compound & symmetry & theory & remark & result \\
\hline
Zr2MoIn & P4/mmm & r2SCAN & metallic, and in good metals electrons carry most of the heat & electronic part of the thermal conductivity at 300 K derived from the electrical resistivity via the W–F law 20 W/(m·K); Pugh ratio (K/G) 2.57; longitudinal acoustic velocity 4.83 km s⁻¹; transverse acoustic velocity 2.44 km s⁻¹; Debye velocity 2.74 km s⁻¹; Debye temperature θ_D 298 K; κ_L,min 0.72 W/(m·K) \\
Sr2IrAuC & P4/mmm & r2SCAN & metallic, and in good metals electrons carry most of the heat & Wiedemann–Franz estimate of the electron thermal conductivity in PBEsol at 300 K 50 W/(m·K); Pugh ratio (K/G) 2.03; longitudinal acoustic velocity 3.85 km s⁻¹; transverse acoustic velocity 2.10 km s⁻¹; Debye velocity 2.34 km s⁻¹; Debye temperature θ_D 245 K; κ_L,min 0.55 W/(m·K) \\
L12 TiIr3 & Pm-3m & r2SCAN & metallic, and in good metals electrons carry most of the heat & electronic part of the thermal conductivity at 300 K derived from the electrical resistivity via the W–F law 55 W/(m·K); Pugh ratio (K/G) 1.74; longitudinal acoustic velocity 5.58 km s⁻¹; transverse acoustic velocity 3.18 km s⁻¹; Debye velocity 3.54 km s⁻¹; Debye temperature θ_D 434 K; κ_L,min 1.1 W/(m·K) \\
Sc2Fe3Si & P6_3/mmc & r2SCAN & metallic, and in good metals electrons carry most of the heat & Wiedemann–Franz estimate of the electron thermal conductivity in PBEsol at 300 K 11 W/(m·K); Pugh ratio (K/G) 1.41; longitudinal acoustic velocity 6.71 km s⁻¹; transverse acoustic velocity 4.05 km s⁻¹; Debye velocity 4.48 km s⁻¹; Debye temperature θ_D 547 K; κ_L,min 1.4 W/(m·K) \\